Computed values

Task: estimate the rev-vdW-DF2 result for the band of the bend of CH bonded to two C and Ru (mixed with the C-C stretch of CH bonded to two C and Ru; the 3rd highest in wavenumber of 5 such; 2 modes per cell) at the reacting site before the step O-Ru(C5H5)* + H2O → O-Ru(OH)* + CpH (earlier: RuCp2 binds at O-H and loses Cp as CpH) on α-cristobalite SiO2(101) with 4.9 single silanols per nm² (1.6 nm² cell) (remark: not checked against measurements).
Answer: IR band intensity per simulation cell (electric field along the surface normal) 38 km/mol